DFT results

compound & case & functional & remark & result \\
\hline
(CH3)3CN-covered Mo(111) & 1.55 nm² cell & rev-vdW-DF2 & a forced packing, past saturation & φ (coverage 5.8 nm⁻²) 3.37 eV; average Bader charge per adsorbate at a coverage of 5.8 nm⁻² -0.82 e \\
pseudomorphic Co overlayer on Fe(110) & 3 monolayers & r²SCAN+rVV10 & - & vacuum level relative to the Fermi level 4.70 eV; minimum interatomic distance between the first monolayer and substrate Fe 2.43 Å; average Bader charge of the first-layer atoms -0.07 e; abs(ms) per atom in the topmost layer, Hirshfeld partitioning 1.91 μB; Ed − EF of the surface layer -1.84 eV \\
atomic I adlayer on Al-terminated Al3Ta(110) & 1.4 nm² cell & rev-vdW-DF2 & - & φ (coverage 0.7 nm⁻²) 4.31 eV; average Bader charge per adsorbate at a coverage of 0.7 nm⁻² -0.72 e; φ (coverage 1.4 nm⁻²) 4.53 eV; average Bader charge per adsorbate at a coverage of 1.4 nm⁻² -0.70 e; φ (coverage 2.9 nm⁻²) 4.75 eV; average Bader charge per adsorbate at a coverage of 2.9 nm⁻² -0.69 e \\
an adlayer of atomic F on Ni/Si-terminated NiSi(111) & 1.16 nm² cell & rev-vdW-DF2 & the surface itself rearranges; at best metastable in rev-vdW-DF2; may be far too high, as forms that rebuild the surface were set aside & φ (coverage 14.7 nm⁻²) 6.87 eV; average Bader charge per adsorbate at a coverage of 14.7 nm⁻² -0.82 e \\